formula	system	functional	remark	result
hydroxylated In₂O₃(111) (bixbyite) carrying 3.4 bridging OH groups per nm²	etch step HBr(g) → Br (held as an anion, near the surface but with no covalent bond to it) + H (on 1 O) (HBr splitting its H-Br bond, starting over In and O), cell area 1.78 nm²	r²SCAN+rVV10	charges from the smooth valence density	total Bader charge of the atoms that came from the gas (with the products adsorbed) -0.07 e
fluorinated monoclinic ZrO2(001), with 7.5 bridging F per nm²	etch step HBr(g) → Br (on 1 Zr) + H (on 1 O) (HBr splitting its H-Br bond, starting over Zr and O), cell area 1.07 nm²	r²SCAN+rVV10	charges from the smooth valence density	total Bader charge of the atoms that came from the gas (with the products adsorbed) 0.05 e
bare (110)-oriented GaAs substrate	etch step *GaBr + Br2(g) → *GaBr-Br + Br (on 1 As), where Br is shared with Ga (Br2 splitting its Br-Br bond; once the site has reacted with 1 Br2), cell area 1.35 nm²	r²SCAN+rVV10	the molecule first splits at other atoms; the saddle covers only a later part of the step; charges from the smooth valence density	total Bader charge of the atoms that came from the gas (at the transition state) -0.89 e
fluorinated wurtzite ZnO(0001), with 5.6 bridging F per nm²	etch step *ZnF + HF(g) → *ZnF-F + H (on 1 O), where F is shared with Zn and Zn (HF splitting its H-F bond), at a site with one Zn that starts bonded to O at 1.93, O at 1.93, O at 1.94 and F at 2.07 Å, 1.08 nm² cell	r²SCAN+rVV10	the polar slab has an unscreened field; charges from the smooth valence density	total Bader charge of the atoms that came from the gas (at the transition state) -0.11 e; total Bader charge of the atoms that came from the gas (with the products adsorbed) -0.17 e